monolayer H-MoTe2 on a polar α-In2Se3-type Ga2Te3 monolayer, 2×2 on √3×√3 cells, rotated by 30°, the polar layer strained to fit by r2SCAN+rVV10 (remark: not checked against measurements) -> biaxial strain of the α-In2Se3-type Ga2Te3 layer -0.24 %, lone α-In2Se3-type Ga2Te3 layer potential step magnitude on this lattice 0.884 V, biaxial strain of the H-MoTe2 layer 0.00 %